Simulation summary

* AgSb2 (#14): r2SCAN+rVV10 mean atoms-in-molecules (AIM) basin volume for Ag 24.2 Å³, mean atoms-in-molecules (AIM) basin volume for Sb 31.7 Å³
* Ta3Pd2Pt2 (#65): r²SCAN mean atoms-in-molecules (AIM) basin volume for Ta 13.8 Å³, mean atoms-in-molecules (AIM) basin volume for Pd 16.4 Å³, mean atoms-in-molecules (AIM) basin volume for Pt 18.9 Å³
* Sr4GaNbO8 (P21/c): r²SCAN mean atoms-in-molecules (AIM) basin volume for Sr 16.9 Å³, mean atoms-in-molecules (AIM) basin volume for Ga 9.2 Å³, mean atoms-in-molecules (AIM) basin volume for Nb 8.8 Å³, mean atoms-in-molecules (AIM) basin volume for O 15.2 Å³
* MnPdAl2 (P4/mmm): r²SCAN mean atoms-in-molecules (AIM) basin volume for Mn 15.3 Å³, mean atoms-in-molecules (AIM) basin volume for Pd 23.1 Å³, mean atoms-in-molecules (AIM) basin volume for Al 9.1 Å³
* Th2Ni4ZnSi3 (#115): r²SCAN mean atoms-in-molecules (AIM) basin volume for Th 20.7 Å³, mean atoms-in-molecules (AIM) basin volume for Ni 14.2 Å³, mean atoms-in-molecules (AIM) basin volume for Zn 13.2 Å³, mean atoms-in-molecules (AIM) basin volume for Si 15.5 Å³
* ordered Sn0.25Ge0.75Te (#160): r2SCAN+rVV10 mean atoms-in-molecules (AIM) basin volume for Sn 24.1 Å³, mean atoms-in-molecules (AIM) basin volume for Ge 22.1 Å³, mean atoms-in-molecules (AIM) basin volume for Te 35.0 Å³
* V2O3F3 (P1): r2SCAN+U mean atoms-in-molecules (AIM) basin volume for V 6.7 Å³, mean atoms-in-molecules (AIM) basin volume for O 14.6 Å³, mean atoms-in-molecules (AIM) basin volume for F 13.6 Å³
* Ti3AlC (#221): r²SCAN mean atoms-in-molecules (AIM) basin volume for Ti 11.2 Å³, mean atoms-in-molecules (AIM) basin volume for Al 24.7 Å³, mean atoms-in-molecules (AIM) basin volume for C 14.0 Å³